{"compound": "Rb4H2IBr", "space_group": "P2/m, monoclinic", "method": "r2SCAN+rVV10", "hole eff. mass (b direction) [m₀]": 5.5, "effective hole mass 7° away from the [10−1] direction [m₀]": 24}
{"compound": "SrCa2LaS4", "space_group": "P2/m", "method": "r2SCAN", "optical absorption per unit volume of a small spherical particle in water between 400 and 700 nm [μm²/μm³]": 3.4, "optical absorption per unit volume of a small spherical particle in water between 700 and 1350 nm [μm²/μm³]": 24}